First-principles data

When HfTa2TiSi4 in Pmmm, orthorhombic (at 10 gigapascals) is calculated with PBEsol, the density of states within about 0.2 eV of the Fermi level is 0.461 states/eV per atom.
When Pb3Sn in P-4m2, tetragonal is calculated with r2SCAN, the formation energy is 0.1 eV per atom.